Computed values

## Li2Be2PAs [P4mm]
DFT (r2SCAN) results
reciprocal of the direction-averaged inverse hole effective mass: 0.331 m0

## MgZn₅Se₆ [Cm, monoclinic]
DFT-PBEsol results
reciprocal of the direction-averaged inverse hole effective mass: 0.288 m0
Hill shear modulus: 24.83 GPa
Hill-averaged Young's modulus: 65.62 GPa
maximum zone-centre vibrational frequency of the computational cell: 307.4 cm-1
energy of mixing ΔE_mix (reference states: MgSe and ZnSe, both in space group R3m): 8.912 meV per atom
Poisson's ratio ν_H in the Hill approximation: 0.322